DFT-HSE06 gives carbon in an interstitial position in Te1 Zn1 (remark: a lower state may be missing; this method missed its lab check on levels) a ZPL (h⁺ capture at q = -1) of 1.21 eV, a Franck–Condon relaxation energy on hole trapping by the -1 charge state of 0.41 eV, a mean energy of the phonons coupled to hole capture by a centre of charge -1 of 34 meV, a classical barrier for nonradiative hole capture in charge state -1 of 0.39 eV, a PL peak position for radiative hole capture by the -1 charge state of 0.80 eV and a full width at half maximum of the emission band at 300 K for hole capture at charge -1 of 0.37 eV.

DD-RSH-CAM gives potassium on the silicon site in 3C-SiC a ZPL (h⁺ capture at q = 0) of 1.54 eV, a Franck–Condon relaxation energy on hole trapping by the 0 charge state of 0.16 eV, a PL peak position for radiative hole capture by the 0 charge state of 1.37 eV and a full width at half maximum of the emission band at 300 K for hole capture at charge 0 of 0.22 eV.